First-principles data

## Hf at the Σ9 (221)[1-10] symmetric tilt grain boundary in bcc Mo, substituting for Mo 2.3 Å from the boundary plane, one solute atom per 0.89 nm²
r2SCAN results
remark: this method missed its lab check
segregation energy relative to a substitutional site in bulk Mo (negative = favorable segregation): -0.21 eV